| Crystal | Space group | Case | Theory | Remark | Result |
|---|---|---|---|---|---|
| NaCu4Se2S2 | P3m1 | - | PBEsol | - | density of electronic states g(E) within roughly 0.4 eV on either side of the Fermi level 0.283 states/eV per atom |
| In3PSb2 | Cm | (010) surface, 13.4 Å film | optPBE-vdW | doubtful: it includes the strain energy of another functional's geometry | surface energy per unit area 0.49 J m⁻² |
| InSbO2 | R-3m, #166 | - | HSE06 | doubtful | density of electronic states g(E) within roughly 0.4 eV on either side of the Fermi level 0.136 states/eV per atom |
| 1T-NbS2 | P-3m1, #164 | substitutional selenium on the sulfur site, x_Se = 12.5% | optPBE-vdW | - | density of electronic states g(E) within roughly 0.4 eV on either side of the Fermi level 0.540 states/eV per atom |